Simulation summary

Ca1 Sc1 Se2(1 1 0) surface (P4/mmm, #123) (8.4 Å slab) was studied in MACE-MPA-0 (machine-learned potential), where its specific surface energy equals 0.3 J m⁻².

Within PET-OMAD-S (machine-learned potential), Sc5 Se4 Si1(1 0 0) surface (I4/m, #87) (4.3 Å slab) is found to have a specific surface energy of 1.1 J m⁻².

Sn4 Zn1(1 1 0) surface (Ccce, #68) (11.3 Å slab) was studied in PET-OMat-S (machine-learned potential), where its specific surface energy equals 0.3 J m⁻².

ordered Cd0.8Hg0.2S0.8Te0.2(0 1 0) surface (Cm, #8) (4.2 Å slab) was studied in GGA-PBEsol, where its specific surface energy equals 0.3 J m⁻².

Within BLYP, the (10-11) surface of AlB2-type TiB2 (P6/mmm) (12.1 Å film) (remark: doubtful: it includes the strain energy of another functional's geometry) is found to have a specific surface energy of 2.5 J m⁻².

ordered Cd0.2Hg0.8S0.2Se0.8(0 1 0) surface (Imm2, #44) (6.5 Å slab) was studied in r2SCAN+D4, where its specific surface energy equals 0.3 J m⁻².

Within GGA-PBEsol, Ni1 Pt3(1 0 0) surface (I4/mmm, #139) (5.7 Å slab) is found to have a specific surface energy of 2.3 J m⁻².

ordered InAs0.2Sb0.8(11-20) surface (R-3m, #166) (4.2 Å slab) was studied in GGA-PBEsol, where its specific surface energy equals 0.4 J m⁻².

ordered Hf0.5Ti1.5CN(11-20) surface (R3m, #160) (7.7 Å slab) was studied in HSE (remark: doubtful: it includes the strain energy of another functional's geometry), where its specific surface energy equals 3.3 J m⁻².

titanium monosilicide(0 1 0) surface (Cmmm, #65) (8.3 Å slab) was studied in DFT-LDA (remark: doubtful: it includes the strain energy of another functional's geometry), where its specific surface energy equals 1.5 J m⁻².

Within r2SCAN+rVV10, As1 Fe1 Mn1(10-10) surface (P-62m, #189) (10.7 Å slab) (remark: doubtful: it includes the strain energy of another functional's geometry) is found to have a specific surface energy of 1.6 J m⁻².

Within PET-MAD-S 1.6 (machine-learned potential), C1 Pd2 V2(10-11) surface (R-3m, #166) (9.8 Å slab) is found to have a specific surface energy of 2.0 J m⁻².

Within HSE12s+SOC, In1 S1 Te1(1 1 0) surface (Cmcm, #63) (11.3 Å slab) (remark: doubtful: it includes the strain energy of another functional's geometry) is found to have a specific surface energy of 0.5 J m⁻².

Within HISS, the (010) surface of TcP3 (Pnma) (6.1 Å film) (remark: doubtful: it includes the strain energy of another functional's geometry) is found to have a specific surface energy of 1.8 J m⁻².

The (110) surface of CoNiZn2 (Fm-3m) (6.0 Å film) was studied in GGA-PBEsol, where its specific surface energy equals 2.0 J m⁻².

ordered In0.25Al0.75As(11-20) surface (P3m1, #156) (8.2 Å slab) was studied in GGA-PBEsol, where its specific surface energy equals 0.6 J m⁻².